NbSn in P213
functional: r2SCAN
V/N: 20.2 Å³ per atom

Ca3DyAlTi3O12 in Pc
functional: B3LYP
formation enthalpy: -3.49 eV per atom

Bi2CoO5 in P21
functional: r2SCAN+U+rVV10
magnetic moment per atom: 0.00 μB per atom

Cu2OF2 in C2/c
functional: r2SCAN+rVV10
density: 5.50 g cm⁻³
energy above the convex hull of competing phases: -7 meV/atom
cohesive energy of the solid: 4.02 eV per atom